Calculated properties

RPBE on rescaled r2SCAN geometries gives (111) cleavage through a layer of substitutional Ga on Al sites in Al in Fm3̄m, no. 225 (Ga coverage 3.63 atoms nm⁻² or 1 per 4 primitive 1×1 cells, no net cell charge, cleavage through a 2.30 Å interlayer gap) (remark: not checked against measurements) a change in rigid work of separation per Ga atom relative to the pure crystal of -0.25 eV, a rigid-block cohesive strength estimated at the separation of maximum traction in r2SCAN of 9.80 GPa and a relative change in peak traction compared with the pure crystal, estimated at the r2SCAN peak opening of -9.4 %.